{"formula": "amorphous oxide of Ga and Zn in the atomic ratio 1:2", "case": "O vacancy holding one H (charge 0; as H on metal; the missing O was bonded to 2 Ga and 1 Zn; nearest metals Zn at 1.7 Å, Ga at 2.1 Å, Ga at 2.1 Å, Ga at 3.4 Å and Zn at 3.4 Å)", "xc": "HSE06 on r2SCAN geometries", "remark": "not checked against measurements; a learned potential made the glass; it may ionize in a larger cell; this form is never the stable one in HSE06", "standard deviation of the full EPR spectrum due to In, Ga and H hyperfine splittings [mT]": 133.9, "overall ESR hyperfine broadening from In, Ga and H nuclei (standard deviation σ, single dominant nucleus excluded) [mT]": 15.4, "spin delocalization (participation ratio, fraction of the ~160-atom cell)": 0.032}
{"formula": "Mo2C", "sg": "Pbcn", "case": "Ir on Mo's site, rich limits set by the pure elements or spontaneous vacancies, ignoring other compounds", "xc": "PBEsol on r2SCAN geometries", "remark": "not checked against measurements", "dissolution energy of Ir from bulk Ir (Mo-rich) [eV]": 1.25, "dissolution energy of Ir from bulk Ir (C-rich) [eV]": 0.95}
{"formula": "IGZO", "sg": "P2/m", "case": "nitrogen interstitial (N_i), Ga and Zn ordered in rows, charge 0, spin 1/2, about Cs symmetry, nucleus: In with 6 O at 2.11 to 2.26 Å, 2.93 Å from the atom with the most spin, mean of 2 alike", "xc": "PBEsol on HSE06 geometries", "remark": "the isotropic part lacks core polarization", "A_iso(¹¹⁵In) [MHz]": 176, "axial component of the ¹¹⁵In hyperfine tensor, (A∥ − a_iso)/2 [MHz]": 9.59}
{"formula": "BCl3 on Si-H-terminated α-cristobalite SiO2(101) (4.9 Si-H per nm²)", "case": "coverage 0.61 per nm², intact", "xc": "r2SCAN+rVV10", "shortest non-bonded adsorbate Cl to surface Si distance [angstrom]": 3.75, "maximum adsorption-induced B–Cl bond length change [angstrom]": 0.003}
{"formula": "4H polytype of SiC (P6₃mc) in which zinc occupies 1.56% of the silicon sites (7.6×10²⁰ dopants per cm³)", "case": "periodic array of neutral dopants, site beside 4 C (hexagonal), at the undoped r2SCAN lattice, site symmetry 3m, no spin-orbit coupling", "xc": "HSE06 on r2SCAN geometries", "remark": "not checked against measurements; another form is close in energy, and other methods may prefer it; the valence band edge is ill-defined", "doping-induced shift of the lowest level of the split valence band edge (minority spin) [eV]": -0.104, "VBM spectral weight in the lowest of its split levels (minority spin) [%]": 78, "doping-induced shift of the second-lowest level of the split valence band edge (minority spin) [eV]": 0.855, "minority-spin spectral weight of the second-lowest level of the split valence band edge [%]": 19}
{"formula": "one additional C atom incorporated in an amorphous W4N matrix", "case": "mean over cells, no tunneling", "xc": "RPBE + harmonic transition-state theory on rescaled r2SCAN geometries and vibrations", "remark": "not checked against measurements; the glass itself settled at a site, which makes this unsure; a cell of the glass isn't fully settled; the settled glass's own saddles weren't calculated, which makes the barrier unsure; a most stable site has a host atom moved to another place, and a lower one may have been missed; for H in metallic glasses such barriers are mostly above the measured ones; a learned potential made the glass; may be off by several orders of magnitude", "log10 of the diffusion coefficient in m²/s at 25 °C": -44.7, "log10 of the diffusion coefficient in m²/s at 100 °C": -37.1, "log10 of the diffusion coefficient in m²/s at 400 °C": -23.5}
{"formula": "amorphous Si2N2O with 1.7 NH2, 3.4 OH and 3.4 NH per nm²", "case": "etch step (*NH)(*O)SiF2 + HF(g) + H2O(g) → (*NH)SiF3 + *OH + H2O(g) (HF breaking the Si-O back bond, with H2O as the proton's relay; once the site has reacted with 1 HF), at the Si that starts bonded to F at 1.58, F at 1.60, O at 1.62 and N at 1.68 Å, whose 1.62 Å bond breaks, 1.18 nm² cell", "xc": "r2SCAN+rVV10", "remark": "one patch of a glass that a learned potential made; one site of one small amorphous model; the surface is metastable, as it has a lower form", "highest occupied orbital energy of the initial slab on the absolute vacuum scale [eV]": -5.51, "vacuum-referenced lowest unoccupied eigenvalue of the slab prior to the step [eV]": -1.11}
{"formula": "ordered Hf0.5Zr0.5O2", "sg": "Cmmm", "case": "lithium replacing zirconium (Li_Zr), with the pure elements as reservoirs", "xc": "r2SCAN with HSE06 band edges", "remark": "not checked against measurements", "formation energy with the Fermi level at midgap [eV]": 6.76, "most stable charge state with the Fermi level at midgap [e]": -3}
{"formula": "ferroelectric o-phase (Pca21) Hf0.5Zr0.5O2 (111) layer between two grounded Ru (0001) contacts", "case": "6 cation planes thick, ordered alloy, hcp Ru strained to fit the film, abrupt single-domain model, polarization counted from cubic fluorite, with Nb in place of the metal of the electrode's first plane at its top interface, polarized away from the top interface", "xc": "RPBE on r2SCAN+rVV10 geometries", "remark": "not checked against measurements", "out-of-plane E-field in the film (negative if depolarizing) [MV/cm]": 6.5}
{"formula": "amorphous oxide of In and Zn in the atomic ratio 1:2", "case": "O atom (neighbours Zn at 1.98 Å (which has 4 O), Zn at 1.99 Å (4 O), Zn at 2.00 Å (4 O), In at 2.08 Å (5 O); 2.38 Å from the defect) at an O vacancy (charge +2; the missing O was bonded to 2 In and 2 Zn; nearest metals In at 2.4 Å, Zn at 2.5 Å, Zn at 2.7 Å, In at 2.8 Å and Zn at 2.9 Å), 1 eV broadening, energy scale calibrated to ZnO's measured peak", "xc": "LAK with a full core hole on r2SCAN geometries", "remark": "such values missed their lab check; a learned potential made the glass; includes a lasting rearrangement of the glass", "O K-edge absorption onset at a cross section of 0.25 Mb [eV]": 531.48, "O K-edge XAS centroid (528–548 eV) [eV]": 538.83, "position of the 1st of 5 absorption peaks at the O K edge [eV]": 534.1, "energy of the 2nd of 5 peaks in the O K-edge XANES [eV]": 535.9, "O K-edge photoabsorption peak location (no. 3 of 5) [eV]": 537.7, "E_peak (O K-edge XAS, peak 4 of 5) [eV]": 543.9}
{"formula": "H-covered diamond(111) with one H per top C site", "case": "ordered monolayer of the alkene C10H20 (C-H* + R-CH=CH2 → C-CH2CH2R*, R = octyl), 4.56 molecules per nm², 1 per cell", "xc": "optB88-vdW on rev-vdW-DF2 geometries", "remark": "this kind of calculation missed its lab check; such changes were mostly too negative", "surface-dipole contribution to the work function change on coating (vacuum-level step, no band bending) [eV]": -0.42}
{"formula": "amorphous oxide of In and Ga in the atomic ratio 2:1", "case": "In atom (bonded to 5 O; to 4 O without the defect; 3.37 Å from the defect) at interstitial H (charge -1; as H on metal; nearest metals In at 1.7 Å, In at 2.7 Å, In at 2.9 Å, In at 3.3 Å and In at 3.4 Å)", "xc": "LAK on r2SCAN geometries", "remark": "such values missed their lab check, which had only other elements; a learned potential made the glass; usually not the lowest form at this charge; includes a lasting rearrangement of the glass; the sign means little, as η is near 1", "C_Q (e²qQ/h) of ¹¹⁵In [MHz]": 154}